Simulation summary

- a-InGaZnO4 (low density, 5.53 g/cc), O atom (neighbours Zn at 2.03 Å (which has 4 O), In at 2.05 Å (4 O), In at 2.10 Å (5 O); 2.81 Å from the defect) at an O vacancy holding one H (charge +1; as H on metal; the missing O was bonded to 3 In and 1 Ga; nearest metals Ga at 1.9 Å, In at 2.3 Å, In at 2.4 Å, In at 2.5 Å and In at 3.0 Å): r2SCAN ΔSCF (remark: not checked against measurements; a learned potential made the glass; without the cell's charged background, about 0.2 eV higher per unit of positive charge) O 1s XPS binding energy shift vs. the mean over O atoms in the defect-free film 0.27 eV
- alpha-quartz SiO2 (P3221), As on Si's site next to interstitial H, charge 0, atom: O with 1 H at 0.97 Å and 1 Si at 1.60 Å, 1.0 Å from the defect: PBEsol ΔSCF on r2SCAN geometries (remark: such values missed their lab check) O 1s core-level binding energy shift from the defect-free crystal -0.66 eV